DFT results

At the rev-vdW-DF2 level, CH2CHCHCH2 adsorbed on Al-terminated Ni2Al3(10-11) shows a change in zero-point vibrational energy (ZPVE) upon adsorption of 0.03 eV, a net adsorbate charge (Bader partitioning of the electron density) of -1.46 e, a Δφ on adsorption at 1.21 nm² per adsorbate of -0.09 eV and a wavenumber of the stiffest harmonic adsorbate mode of 3034 cm^-1.